Computed values

[DFT-HSE06] interstitial O atom close to the interface between SiO2 and 4H-SiC(11-20), 0.0 Å inside a-SiO2 from interface 1, Si coordination number 3 (q = +2) and 2 (q = -2) (remark: one site in one model; a metastable level; includes a wider rearrangement of the stack; the defect moves or rebonds away from this site; its depth differs with its charge; this method missed its lab check): transition level above valence band of amorphous SiO2 (+1/0) = 3.11 eV, transition level below conduction band of amorphous SiO2 (+1/0) = 4.36 eV
[r²SCAN+rVV10] short-circuited TiN(111)/Hf0.5Zr0.5O2(001)/TiN(111) capacitor with a polar Pca2_1 film and N-terminated electrodes, 8 cation planes thick, ordered alloy, rock-salt TiN strained to fit the film, abrupt single-domain model, polarization counted from cubic fluorite, with 1 O added for each outermost cation at its top interface, polarized away from the top interface, planes counted from the interface that the polarization points away from (remark: not checked against measurements; an electrode reconstructed): density of states at the Fermi level in cation plane 7 = 0.00021 per eV per cation, density of states at the Fermi level in cation plane 8 = 0.0020 per eV per cation
[RPBE//r²SCAN+rVV10] bare CoO(100), reaction Co(Me2amd)2* + 2 H* (on O) → Co vacancy holding 2 H + Co(Me2amd)2(g) (Me2amd = N,N'-dimethylacetamidinate) at a top Co atom (originally bonded to 5 O), 1.42 nm² cell (remark: not checked against measurements; a structure isn't fully relaxed; another spin state is close in energy; crowded by its periodic images; includes a rearrangement of the surface): desorption energy of the etch product = 0.29 eV
[PBEsol on HSE06 geometries] hexagonal GaN, (Fe_Ga + Ge_Ga) complex, charge +1, spin 5/2, about Cs symmetry, nucleus: Ge with 4 N at 1.88 Å, part of the defect, 3.2 Å from the atom with the most spin (remark: the isotropic part lacks core polarization): isotropic ⁷³Ge hyperfine coupling a = -1.64 MHz, axial ⁷³Ge hyperfine coupling b (A∥ = a + 2b) = -0.15 MHz
[ωB97X-D3(BJ)] homogeneous gas-phase protolytic reaction between HfH2(CH3O)2 and H2 producing HfH3(CH3O) and CH3OH: Hf-O distance (reacting bond in the first reactant) = 1.91 Å, Hf-O Mayer bond order (reacting bond in the first reactant) = 1.07, Hirshfeld charge on the Hf in the first reactant = 0.74 e, H-H distance (reacting bond in the second reactant) = 0.76 Å, H-H Mayer bond order (reacting bond in the second reactant) = 1.00
[HISS] ordered Hf0.5Zr0.5O2 (space group Pc), Zn_Hf center, spin magnetic moments of 1 and 0 μB in charge states -1 and -2, respectively (remark: one charge is never the lowest (negative U)): mass-weighted displacement ΔQ between the charge states (-1/-2) = 3.29 amu^½ Å, largest displacement of an atom between the charge states (-1/-2) = 0.25 Å
[DFT-HSE06] α-quartz SiO2 (space group P3221), Hf on Si's site next to Sn on Si's site, charge +1, spin 1/2, about C1 symmetry, nucleus: Si with 4 O at 1.60 to 1.62 Å, 4.67 Å from the atom with the most spin (remark: the isotropic part lacks core polarization): principal ²⁹Si hyperfine value (smallest in size) = 0.38 MHz, principal ²⁹Si hyperfine value (middle in size) = 0.73 MHz, principal ²⁹Si hyperfine value (largest in size) = 0.75 MHz
[harmonic transition-state theory on optB88-vdW//rev-vdW-DF2] the reaction NH3* + F* → NH2* + HF* on Pt(111) (remark: the same calculation in rev-vdW-DF2 missed its lab check on barriers; a lower minimum lies just before the saddle): log10 of the forward rate constant in s⁻¹ (200 °C, per site at unit coverages) = 7.7, log10 of the forward rate constant in s⁻¹ (300 °C, per site at unit coverages) = 8.5, log10 of the forward rate constant in s⁻¹ (400 °C, per site at unit coverages) = 9.1
[r²SCAN-D4//ωB97X-D3(BJ)] the gas-phase ligand exchange GaH2(C2H5) + SiH4 → GaH3 + SiH3CH2CH3 (remark: not checked against measurements): reaction enthalpy at 298 K = -10.6 kJ/mol
[LAK ΔSCF on r²SCAN geometries] W(110)–amorphous Al2O3–W(110) junction with O added at an areal density of 6.2 nm⁻², Al atom (bonded to 3 O at 1.73 to 1.78 Å and 1 N at 1.84 Å; bonded to the added N; 3.0 Å into the amorphous Al2O3 from the electrode's outer plane) at N on O's site (1.2 Å outside the electrode's outer plane) in a stack (remark: atoms' shifts narrowly missed their lab check; one small model of the interface; the stack has a lower, rebuilt form; the shift's zero is unsure by a few tenths of an eV; the frozen core made Al's shifts 12% off in test molecules): core-level Al 2p binding-energy shift (relative to the mean line 3 to 5.5 Å from the metal in the amorphous Al2O3 without the defect) = -1.19 eV
[optB88-vdW//rev-vdW-DF2] surface reaction Al(CH3)3(a) → Al(CH3)2(a) + CH3(a) on Al-terminated RuAl(100) with F preadsorbed at 14.9 atoms nm⁻², surface cell area 1.07 nm² (remark: the same calculation in rev-vdW-DF2 missed its lab check on clean surfaces' barriers; the surface itself rearranges): activation barrier from the adsorbed reactant = 0.48 eV, reverse activation barrier from the separately adsorbed products = 1.18 eV
[HSE06 ΔSCF on r²SCAN+rVV10 geometries] OH-terminated m-HfO2(-111) (terminal OH: 2.3 nm⁻², bridging OH: 2.3 nm⁻²), C atom (bonded to 3 H and Si; one of 3 alike) of intact adsorbed SiMe3F, coverage 0.76 × 10¹⁴ cm⁻² (remark: not checked against measurements; at best metastable, as a reacted form is lower): core-level C 1s binding-energy shift (relative to C bonded to 3 H and Si in gaseous SiMe3F) = -0.08 eV
[PBEsol on HSE06 geometries] β-Ga2O3, (Li_Ga + Si_Ga) complex, 0 charge state, spin-1/2, at Ga sites with 4 and 4 O neighbors at average distances of 1.84 and 1.84 Å respectively, near-C1 symmetry: net spin on all the Ga atoms = -0.02 electrons, net spin on all the Li atoms = 0.00 electrons, net spin on all the O atoms = 1.02 electrons, net spin on all the Si atoms = 0.00 electrons
[r²SCAN on HSE06 geometries] HfSiO4 (space group I41/amd), B on Si's site next to F on O's site, charge +1, spin 1/2, about Cs symmetry, nucleus: B with 3 O at 1.35 to 1.43 Å, part of the defect, 1.43 Å from the atom with the most spin (remark: in a test radical the isotropic part was over 25% off the all-electron value): isotropic ¹¹B hyperfine coupling a = -26.8 MHz, axial ¹¹B hyperfine coupling b (A∥ = a + 2b) = 3.39 MHz
[DD-PBE0 on HSE06 geometries] rutile O2Ti (space group P4_2/mnm), Cr_Ti center, charge -1, spin 3/2, about D2h symmetry, nucleus: Ti with 6 O at 1.93 to 2.02 Å, 3.54 Å from the atom with the most spin, mean of 4 alike: net spin on the atom (in its Voronoi cell) = 0.012 electrons
[HSE06 on r²SCAN geometries] a-InGaO (In:Ga = 1:5), O atom (bonded to 1 In and 2 Ga; 3.73 Å from the defect) at interstitial H (charge -1; as a hydroxyl; nearest metals Ga at 2.3 Å, Ga at 2.7 Å, Ga at 2.7 Å, Ga at 2.7 Å and In at 2.8 Å) (remark: such values missed their lab check; a learned potential made the glass; metals trap two of the electrons, and in HSE06 such forms are almost never as stable as charge +1; includes a lasting rearrangement of the glass; the sign means little, as η is near 1): quadrupole coupling C_Q of ¹⁷O = -4.68 MHz
[LC-ωPBE-D3(BJ)/SMD//B3LYP-D4] aqueous cleavage of the Si-B bond of SiH2(OH)-BH3⁻ (a cluster model of boron-doped silicon) by HF2⁻ with NH4⁺, reactants plus 3 explicit H2O, preformed etchant complex conc. 1 M, direct non-adduct route (remark: this method missed its lab check; no saddle was found, so a constrained structure stands in for it): Gibbs energy of the second transition state relative to the separated reactants (Si-F forms and Si-B breaks, 25 °C) = 49.6 kJ/mol
[PBEsol ΔSCF on r²SCAN+rVV10 geometries] hydroxylated α-Al2O3(0001) surface with 15.3 bridging OH groups per nm², C atom (in a molecule with no bond to the surface; bonded to 3 H and N; one of 2 alike) of intact adsorbed 1,3-dimethylimidazol-2-ylidene, coverage 0.73 × 10¹⁴ cm⁻² (remark: not checked against measurements): core-level C 1s binding-energy shift (relative to C bonded to 3 H and N in gaseous IMe) = -0.83 eV
[LAK on r²SCAN geometries] amorphous In-Ga-Zn-O (In:Ga:Zn = 2:3:1), Ga atom (neighbours O at 1.82, 1.83, 1.83 and 1.89 Å; nearest metal Ga at 3.31 Å; 2.41 Å from the defect) at interstitial H (charge +1; as a hydroxyl; nearest metals Ga at 2.4 Å, Ga at 2.5 Å, Ga at 3.2 Å, Ga at 3.2 Å and In at 3.5 Å) (remark: such values missed their lab check; a learned potential made the glass; includes a lasting rearrangement of the glass): quadrupole coupling C_Q of ⁷¹Ga = 11.7 MHz, field-gradient asymmetry η = 0.60
[DFT-r2SCAN] InSb:N (F-43m, N_N = 4.5×10²⁰ cm⁻³, 3.12% of Sb sites), without spin-orbit coupling, r2SCAN+rVV10 cell size and shape kept as before doping, periodically spaced neutral dopants (remark: not checked against measurements; the doped cell's gap is inverted; the doped cell is a semimetal): shift on doping of the lowest level into which the conduction band edge splits = -0.550 eV, spectral weight of the lowest level into which the conduction band edge splits = 61 %, shift on doping of the second-lowest level into which the conduction band edge splits = 0.485 eV, spectral weight of the second-lowest level into which the conduction band edge splits = 28 %
[DFT-r2SCAN] Sn (space group I4_1/amd), β-Sn structure, uniaxial tension along [100], other stress components relaxed: stiffness of the softest long-wavelength acoustic wave (at 4.4% tensile strain) = 10.1 GPa
[PBEsol ΔSCF on r²SCAN+rVV10 geometries] clean W(110) surface, C atom (in C2H6N; bonded to 3 H and N; one of 2 alike) of the adsorbed product of the step Ti(NMe2)4 → Ti(NMe2)3* + NMe2*, coverage 0.88 × 10¹⁴ cm⁻² (remark: not checked against measurements; the product may have lower forms): core-level C 1s binding-energy shift (relative to C bonded to 3 H and N in gaseous Ti(NMe2)4, a mean over 8 such atoms, after adding the adsorbate-free surface's work function) = -0.60 eV
[PBEsol ΔSCF on HSE06 geometries] amorphous Al2O3 on amorphous InGaZnO4, Ga atom (bonded to 4 O at 1.80 to 1.91 Å; 4.6 Å from the defect's centre; 4.5 Å into the amorphous InGaZnO4 from the interface) at an O vacancy with added H (charge +3; 1.6 Å into the amorphous InGaZnO4 from the interface) in a stack (remark: atoms' shifts narrowly missed their lab check; one small model of the interface; includes a wider rearrangement of the stack; an unsure alignment; atoms move off their sites; the passivant doesn't stay bonded at the defect): core-level Ga 2p binding-energy shift (relative to the same atom without the defect) = 0.62 eV, initial-state part of the Ga 2p shift (relative to the same atom without the defect) = 0.70 eV, final-state (screening) part of the Ga 2p shift (relative to the same atom without the defect) = -0.08 eV
[r²SCAN with HSE06 band edges] zinc-blende CdS, Bi_Cd center, under the most favourable growth conditions for the dopant, Δμ_Bi = 0 eV and Δμ_Cd = -0.91 eV relative to the elemental phases (remark: not checked against measurements): formation energy with Fermi level at valence band top (charge +2) = -0.66 eV, formation energy with Fermi level at valence band top (charge +1) = -0.70 eV, formation energy with Fermi level in mid gap = 0.36 eV